| Crystal | Symmetry | Case | Functional | Volume [Å³ per atom] |
|---|---|---|---|---|
| SnCoSi₂ | P3̄m1 | - | DFT (r2SCAN) | 16.1 |
| PdCuTe₃ | P3̄m1 | - | r²SCAN+rVV10 | 24.2 |
| ScAsO₄ | I4₁/a | - | DFT (r2SCAN) | 10.3 |
| tavorite VPO₄F | - | - | hybrid DFT (HSE06) | 11.7 |
| TiMoPt2 | P21/m | - | DFT (r2SCAN) | 15.3 |
| Ti₄Si | R3̄m | nonmagnetic calculation | DFT (r2SCAN) | 15.9 |
| Cu₅LaSi | P2₁/c | - | DFT (r2SCAN) | 15.0 |
| CdAuCF6 | P21 | no spin | r²SCAN+rVV10 | 13.6 |
| VO₂F | C2 | - | DFT (r2SCAN) | 11.7 |
| InSc₂N₃ | I4/mmm | - | DFT (r2SCAN) | 11.8 |
| Ba₅C₂F₂ | Cm | - | DFT (r2SCAN) | 36.3 |
| HfFeCu2 | P1 | - | DFT (r2SCAN) | 13.8 |
| TiAl₂AuS₅ | Pc | - | r²SCAN+rVV10 | 19.3 |
| YSi5 | P2/m | - | DFT (r2SCAN) | 20.5 |
| Cs5BaMg6Mn6Bi12 | Pmmm | - | DFT (r2SCAN) | 34.2 |
| Ni₂Bi₂O₅ | I4/mmm | - | r²SCAN+U+rVV10 | 13.7 |
| Ge₂TaO₆ | R3̄ | - | DFT (r2SCAN) | 12.2 |
| AlMoYC | Pnma | - | DFT (r2SCAN) | 16.2 |
| CrNbC₂ | R3̄m | - | DFT (r2SCAN) | 10.2 |
| CuWO3(NO3) | P-62m | - | r²SCAN+rVV10 | 12.4 |
| Zn₃Cd₂O₅ | Cmc2₁ | - | DFT (r2SCAN) | 12.3 |
| Co3Ag3Sb4 | Pm | - | r²SCAN+rVV10 | 17.9 |
| Mo₆CoTe₆ | C2/m | - | r²SCAN+rVV10 | 24.2 |
| SnSb2O7 | Pnma | - | r²SCAN+rVV10 | 11.7 |